Calculations on an As dangling bond (backed by two Ga) near the interface of Al2O3 on As-terminated GaAs(001) (0.7 Å into the GaAs from interface 1, the upper As-terminated (001) face of GaAs against Al2O3, total charge 0, reaction: among the atoms of As• + NH3, a step that breaks As-As, Al-N and N-H and forms As-N, As-H and Al-N) with r2SCAN + transition-state theory with a kT/h prefactor (remark: one path at one site in one model; a more direct path may be much lower; not checked against measurements) yield a lg(k_f/s⁻¹), ZPE-corrected, at 125 °C of -17.0, a lg(k_f/s⁻¹), ZPE-corrected, at 400 °C of -4.6, a log10(k_rev/s⁻¹) with zero-point energy correction at 125 °C of -9.4 and a log10(k_rev/s⁻¹) with zero-point energy correction at 400 °C of -0.1.
With HSE06 + transition-state theory with a kT/h prefactor, we obtain for a C dangling bond (three Si back bonds) near the interface of SiO2 with the polar faces of 4H-SiC (0.8 Å into the 4H-SiC from interface 2, the C face, (000-1), of 4H-SiC against SiO2, total charge -1, reaction: C-H → bare C + H in a nearby bond) (remark: one path at one site in one model; the bonds that change differ from those named; this method missed its lab check) a lg(k_f/s⁻¹), ZPE-corrected, at 125 °C of -22.4, a lg(k_f/s⁻¹), ZPE-corrected, at 400 °C of -7.7, a log10(k_rev/s⁻¹) with zero-point energy correction at 125 °C of -13.2 and a log10(k_rev/s⁻¹) with zero-point energy correction at 400 °C of -2.3.
Calculations on an O vacancy near the amorphous Al2O3/β-Ga2O3(-201) interface (3.1 Å into the β-Ga2O3 from interface 2, total charge +1, reaction: H in the O vacancy → the vacancy + H on a nearby anion) with r2SCAN + transition-state theory with a kT/h prefactor (remark: one path at one site in one model; not checked against measurements) yield a lg(k_f/s⁻¹), ZPE-corrected, at 125 °C of -14.5, a lg(k_f/s⁻¹), ZPE-corrected, at 400 °C of -3.0, a log10(k_rev/s⁻¹) with zero-point energy correction at 125 °C of 1.2 and a log10(k_rev/s⁻¹) with zero-point energy correction at 400 °C of 6.2.
With HSE06 + transition-state theory with a kT/h prefactor, we obtain for a Si3≡Si• dangling bond near the HfO2/Si(001) interface (0.6 Å into the Si from interface 1, the upper (001) face of Si against HfO2, total charge 0, reaction: Si-F + H2O → Si-OH + HF) (remark: one path at one site in one model; the bonds that change differ from those named; an end point may not be fully relaxed; more than one step, with one saddle converged; not checked against measurements) a lg(k_f/s⁻¹), ZPE-corrected, at 125 °C of 1.8 and a lg(k_f/s⁻¹), ZPE-corrected, at 400 °C of 6.6.
With r2SCAN+rVV10 + transition-state theory with a kT/h prefactor, we obtain for a near-interface O vacancy in interface model 3 of SiO2 on Si(001) (5.7 Å into the amorphous SiO2 from interface 1, total charge 0, reaction: Si-Si + NH3 → Si-NH2 + H-Si) (remark: one path at one site in one model; an end point may not be fully relaxed; may include a change elsewhere in the stack; more than one step, with one saddle converged; the path dips below its start; not checked against measurements) a lg(k_f/s⁻¹), ZPE-corrected, at 125 °C of -1.2 and a lg(k_f/s⁻¹), ZPE-corrected, at 400 °C of 4.8.
With HSE06 + transition-state theory with a kT/h prefactor, we obtain for an O vacancy near the interface of orthorhombic HfO2(100) on amorphous SiO2 (1.8 Å into the orthorhombic HfO2 from interface 1, total charge +1, reaction: H in the O vacancy → the vacancy + H on a nearby anion) (remark: one path at one site in one model; not checked against measurements) a lg(k_f/s⁻¹), ZPE-corrected, at 125 °C of -26.5, a lg(k_f/s⁻¹), ZPE-corrected, at 400 °C of -10.1, a log10(k_rev/s⁻¹) with zero-point energy correction at 125 °C of 10.4 and a log10(k_rev/s⁻¹) with zero-point energy correction at 400 °C of 11.6.